According to HSEsol, a neutral Sb vacancy (6-fold site) in BiSbSTe2 (P1) (30-atom cell) (remark: doubtful: the k-mesh, or the interpolation on it, may be too coarse) has a calculated widest band gap in the vicinity of the Fermi level of 0.734 eV.

According to DFT-LDA, the (101) face of PdCoZr₄ (P4/mcc, No. 124) (8.2 Å thick) has a work function Φ of 3.21 eV.